Tl3Ac2UTe6 [C2/m]; r2SCAN+rVV10 shifted to the HSE06 gap; principal refractive index at 589 nm (21° from a): 2.92; refractive index at 589 nm for light polarized at 23° to b: 2.99; n (λ = 589 nm, E at 15° to c): 2.99
thortveitite-type Cd2As2O7 [No. 12]; r2SCAN shifted to the HSE06 gap; n (λ = 589 nm, E at 17° to c): 1.81; n (E ∥ b, λ = 589 nm): 1.83; principal refractive index at 589 nm (28° from a): 1.84
Y2Bi2O7 [No. 8]; r2SCAN shifted to the HSE06 gap; n (E ∥ b, λ = 589 nm): 2.23; refractive index at 589 nm nearly normal to the bc plane: 2.34; n (λ = 589 nm, E at 6° to c): 2.37
CsKMoF6 [P-31c]; r2SCAN+U shifted to the HSE06 gap; ordinary refractive index at 589 nm: 1.46; refractive index nc at 589 nm: 1.45
Sr4NiTaO8 [No. 65]; r2SCAN+U shifted to the HSE06 gap; refractive index na at 589 nm: 2.31; n (E ∥ b, λ = 589 nm): 2.28; refractive index nc at 589 nm: 2.31
Rb2Re3Se6 [C2/c]; r2SCAN+rVV10 shifted to the HSE06 gap; RI (589 nm, ⊥ bc plane): 3.25; n (E ∥ b, λ = 589 nm): 3.32; refractive index nc at 589 nm: 3.36
SrHgNpI6 [No. 149]; r2SCAN+rVV10 shifted to the HSE06 gap; ordinary refractive index at 589 nm: 2.31; refractive index nc at 589 nm: 2.32
Cs2MnCl2F2 [No. 139]; r2SCAN+U+rVV10 shifted to the HSE06 gap; ordinary refractive index at 589 nm: 1.66; refractive index nc at 589 nm: 1.69